Compound & System & Functional & Remark & Result \\
\hline
Al3Sc thermal ALD with alternating ScCl3 and Al(C2H5)3 pulses, ScCl3 first, on Al3Sc(111) with mixed Al–Sc termination & doses: 10 Pa for 2 s then 100 Pa for 10 s, with 5 s purges & a mean-field microkinetic model on optB88-vdW//rev-vdW-DF2 (worse than guessing on published processes) & this model missed its lab check; no growth of Al3Sc, with solid C favoured; that may be false, as this functional puts deposition too far uphill; a gap in growth may be false, as a full layer can jam in the model & net Al gain per ALD cycle at a substrate temperature of 200 °C 0.00 atoms/nm²; net Sc gain per ALD cycle at a substrate temperature of 200 °C 0.00 atoms/nm²; net Al gain per ALD cycle at a substrate temperature of 300 °C 0.026 atoms/nm²; net Sc gain per ALD cycle at a substrate temperature of 300 °C 0.00 atoms/nm² \\
thermal ALD of TiAl on Al-terminated γ-TiAl(110) from Ti(N(CH3)2)4, then AlH(CH3)2 & doses: 10 Pa for 2 s then 100 Pa for 10 s, with 5 s purges & a mean-field microkinetic model on optB88-vdW//rev-vdW-DF2 (worse than guessing on published processes) & this model missed its lab check; the model has no sink for the precursor's carbon, so any that stays limits growth; some by-products' volatility is assumed; saturation is unsure, as dense layers rebuild the surface; no growth of TiAl, with solid TiN favoured; that may be false, as this functional puts deposition too far uphill & net Al gain per ALD cycle at a substrate temperature of 100 °C 0.00 atoms/nm²; net Ti gain per ALD cycle at a substrate temperature of 100 °C 0.00 atoms/nm² \\
thermal ALD of CuAl2 on Al-terminated θ-CuAl2(001) from Cu(hfac)2, then Al(C2H5)3 & doses: 10 Pa for 2 s then 100 Pa for 10 s, with 5 s purges, hfac: hexafluoroacetylacetonate & a mean-field microkinetic model on optB88-vdW//rev-vdW-DF2 (worse than guessing on published processes) & this model missed its lab check; the precursor already loosens a ligand as it lands; the model has no sink for the precursor's carbon, so any that stays limits growth; saturation is unsure, as dense layers rebuild the surface; no growth of CuAl2, with solid Al2O3 favoured; that may be false, as this functional puts deposition too far uphill & net Al gain per ALD cycle at a substrate temperature of 100 °C 0.00 atoms/nm²; net Cu gain per ALD cycle at a substrate temperature of 100 °C 0.00 atoms/nm²; net Al gain per ALD cycle at a substrate temperature of 200 °C 0.00 atoms/nm²; net Cu gain per ALD cycle at a substrate temperature of 200 °C 0.00 atoms/nm² \\
three-step thermal ALD of NiAl with Ni(CH2CHCH2)2, AlI3 and H2 pulses, in that order, on NiAl(110) with mixed Al–Ni termination & doses: 10 Pa for 2 s then 100 Pa for 10 s then 100 Pa for 10 s, with 5 s purges & a mean-field microkinetic model on r²SCAN+rVV10//rev-vdW-DF2 (worse than guessing on published processes) & this model missed its lab check; growth from the precursor alone may be false; the model has no sink for the precursor's carbon, so any that stays limits growth; self-limited growth, off the film's composition & net Al gain per ALD cycle at a substrate temperature of 300 °C 0.29 atoms/nm²; net Ni gain per ALD cycle at a substrate temperature of 300 °C 1.8 atoms/nm² \\
thermal ALD of Al3Ta on Al-terminated Al3Ta(110) from TaI5, then Al(CH3)2Cl, then H2 & doses: 10 Pa for 2 s then 100 Pa for 10 s then 100 Pa for 10 s, with 5 s purges & a mean-field microkinetic model on optB88-vdW//rev-vdW-DF2 (worse than guessing on published processes) & this model missed its lab check; growth from the precursor alone may be false; saturation is unsure, as dense layers rebuild the surface; self-limited growth, off the film's composition, with solid TaC favoured; not yet steady; the outcome rests on a by-product's vapour pressure, which is very unsure & net Al gain per ALD cycle at a substrate temperature of 200 °C 0.00 atoms/nm²; net Ta gain per ALD cycle at a substrate temperature of 200 °C 0.41 atoms/nm² \\
thermal ALD of IrAl on Al/Ir-terminated IrAl(110) from IrCp(CO)2, then Al(CH3)3, then H2 & doses: 10 Pa for 2 s then 100 Pa for 10 s then 100 Pa for 10 s, with 5 s purges & a mean-field microkinetic model on rev-vdW-DF2 (worse than guessing on published processes) & this model missed its lab check; the model has no sink for the precursor's carbon, so any that stays limits growth; no growth of IrAl, with solid C favoured; that may be false, as this functional puts deposition too far uphill & net Al gain per ALD cycle at a substrate temperature of 100 °C 0.00 atoms/nm²; net Ir gain per ALD cycle at a substrate temperature of 100 °C 0.00 atoms/nm² \\
thermal ALD of RuAl on Al-terminated RuAl(100) from RuCp2, then Al(CH3CH(CH2)CH3)3 & doses: 10 Pa for 2 s then 100 Pa for 10 s, with 5 s purges & a mean-field microkinetic model on RPBE//rev-vdW-DF2 (worse than guessing on published processes) & this model missed its lab check; the model has no sink for the precursor's carbon, so any that stays limits growth; no growth of RuAl; that may be false, as this functional puts deposition too far uphill & net Al gain per ALD cycle at a substrate temperature of 100 °C 0.00 atoms/nm²; net Ru gain per ALD cycle at a substrate temperature of 100 °C 0.00 atoms/nm²; net Al gain per ALD cycle at a substrate temperature of 200 °C 0.00 atoms/nm²; net Ru gain per ALD cycle at a substrate temperature of 200 °C 0.00 atoms/nm²; net Al gain per ALD cycle at a substrate temperature of 300 °C 0.00 atoms/nm²; net Ru gain per ALD cycle at a substrate temperature of 300 °C 0.00 atoms/nm² \\
thermal ALD of RhAl on Al/Rh-terminated RhAl(110) from RhCp(CO)2, then AlCl3, then H2 & doses: 10 Pa for 2 s then 100 Pa for 10 s then 100 Pa for 10 s, with 5 s purges & a mean-field microkinetic model on rev-vdW-DF2 (worse than guessing on published processes) & this model missed its lab check; the model has no sink for the precursor's carbon, so any that stays limits growth; self-limited growth, off the film's composition, with solid C favoured & net Al gain per ALD cycle at a substrate temperature of 100 °C 0.00 atoms/nm²; net Rh gain per ALD cycle at a substrate temperature of 100 °C 1.7 atoms/nm² \\
thermal ALD of CoAl on Al/Co-terminated CoAl(110) from Co(CO)3(NO), then AlI3, then H2 & doses: 10 Pa for 2 s then 100 Pa for 10 s then 100 Pa for 10 s, with 5 s purges & a mean-field microkinetic model on rev-vdW-DF2 (worse than guessing on published processes) & this model missed its lab check; growth from the precursor alone may be false; the model has no sink for the precursor's carbon, so any that stays limits growth; saturation is unsure, as dense layers rebuild the surface; by-products leave only because the model's crowding weakens their binding; self-limited growth, with solid Al2O3 favoured & net Al gain per ALD cycle at a substrate temperature of 400 °C 3.5 atoms/nm²; net Co gain per ALD cycle at a substrate temperature of 400 °C 3.5 atoms/nm² \\
thermal ALD of Al3Ti on Al-terminated Al3Ti(110) from Ti(C6H6)2, then Al(C2H5)3 & doses: 10 Pa for 2 s then 100 Pa for 10 s, with 5 s purges & a mean-field microkinetic model on RPBE//rev-vdW-DF2 (worse than guessing on published processes) & this model missed its lab check; the model has no sink for the precursor's carbon, so any that stays limits growth; saturation is unsure, as dense layers rebuild the surface; no growth of Al3Ti; that may be false, as this functional puts deposition too far uphill & net Al gain per ALD cycle at a substrate temperature of 200 °C 0.00 atoms/nm²; net Ti gain per ALD cycle at a substrate temperature of 200 °C 0.00 atoms/nm² \\